DFT results

Formula, Symmetry, System, Functional, Remark, Result, experiment
Fe2PtPd, Pmmm, -, DFT (PBEsol), -, DOS within ~0.2 eV of EF 0.649 states/eV per atom; ⟨vF⟩ 4.434 10⁵ m/s; spin polarization near the Fermi level -44.32 %; GH 99.32 GPa; Young's modulus (Voigt–Reuss–Hill average) 257.9 GPa; highest spin magnetic moment among all atomic sites 2.861 μ_B, -
SnSi3, R3m, "(11-20) surface, 8.1 Å film, hydrogen-capped", HSE06@PBE, -, IP 4.99 eV, -
HfO2, "Pbca, #61", "(001)-oriented surface, slab thickness = 15.1 Å", HSE06@PBE, -, calculated band gap 5.02 eV, "bulk HfO2 (monoclinic, P21/c): band gap 5.8 eV"
TaWMo2P4, "Amm2, #38", -, PBEsol+SOC, -, DOS within ~0.4 eV of EF 0.453 states/eV per atom, -
SnSb2S2Te2, -, "two-dimensional structure, -0.5% in-plane biaxial strain", r2SCAN meta-GGA, doubtful, electron affinity (EA) 3.95 eV, -
LiGaO2, "Pna2_1, #33", "(100)-oriented surface, slab thickness = 13.5 Å", HSE06 hybrid DFT, -, electron affinity (EA) 3.18 eV, -
ordered Sc0.5Al0.5N, "P4/mmm, #123", "(110)-oriented surface, slab thickness = 4.3 Å", PET-MAD-S 1.6 (machine-learned potential), -, surface energy σ 1.27 J/m^2, -
Ta3TiC4, "Cmmm, #65", "neutral Ti-site vacancy, calculated in a cell of 32 atoms", r2SCAN meta-GGA, -, DOS within ~0.4 eV of EF 0.243 states/eV per atom, -
AuCuSb2, P-3m1, -, PET-OMat-S (machine-learned potential), -, B0 77 GPa, -
ordered In0.8Ga0.2As, "Cm, #8", "neutral As-site vacancy (site 2 of 5), 30-atom supercell, elemental reference states", PET-OMat-S (machine-learned potential), -, formation enthalpy 2.07 eV, -
ordered Zr0.25Ti0.75Se2, -, two-dimensional structure, MACE-MPA-0+D3(BJ) (machine-learned potential), -, E_f -1.06 eV per atom, -
ordered In0.5Ga0.5P, "Pmn2_1, #31", -2.25% biaxial strain in the (001) plane, DFT (PBE), -, unit-cell edge length a 3.953 Å; lattice parameter b 7.944 Å; length of lattice vector c 5.848 Å, -
Mg5CdSe4S2, "Cm, #8", -, DFT (PBEsol), -, harmonic average of the effective mass of holes over crystal directions 0.563 m_e; ΔH_mix relative to Cd3Se2S (Cmc21) and Mg3Se2S (Cmc21) 4.382 meV atom⁻¹, -
Ru2CoCu, Pmmm, "(110) surface, 6.3 Å film", PW91, doubtful, workfunction 5.04 eV, -
ordered AlP0.5As0.5, "R3m, #160", "(11-20)-oriented surface, slab thickness = 5.9 Å", DFT (PBE), doubtful: it includes the strain energy of another functional's geometry, surface energy σ 0.84 J/m^2, -
In2GaAlP4, "Cm, #8", "(010)-oriented surface, slab thickness = 6.0 Å", DFT (PBEsol), -, calculated min. direct gap 1.075 eV, -
Ta2VC3, "Immm, #71", "(001)-oriented surface, slab thickness = 13.8 Å", r2SCAN meta-GGA, -, DOS within ~0.2 eV of EF 0.556 states/eV per atom, -
PbCaH4, "Pmn2_1, #31", "(100)-oriented surface, slab thickness = 7.2 Å", DFT (PBEsol), -, height difference between the highest and lowest nuclei in the film 5.947 Å; minimum atomic pair distance r_min 1.949 Å, -
Sc2CN, "P4/mmm, #123", -, r2SCAN+D3(BJ), -, B0 188 GPa, -
Th5Bi3, "P6_3/mcm, #193", "Sn substituting for Bi, 8.33% Sn-doped", r2SCAN meta-GGA, -, DOS within ~0.4 eV of EF 1.079 states/eV per atom, -
PdTa2S3Se3, "Cm, #8", "two-dimensional structure, 1 monolayer", PET-OMat-S (machine-learned potential), doubtful: it includes the strain energy of another functional's geometry, E_f -0.77 eV per atom, -
ordered In0.25Ga0.75Se, "P3m1, #156", "neutral Se-site vacancy (site 2 of 4), 32-atom supercell, elemental reference states", vdW-DF, doubtful: it includes the strain energy of another functional's geometry, formation enthalpy 2.41 eV, -
Sn2Mo2Se7S, "Pm, #6", -, r2SCAN+rVV10, -, calculated band gap 0.00 eV, -
BiSbSe3, -, "neutral Se vacancy (next to 3 Bi and 3 Sb) in a sheet, 35-atom cell", WC, -, calculated widest band gap in the vicinity of the Fermi level 0.663 eV; calculated electronic gap between occupied and empty levels 0.663 eV, -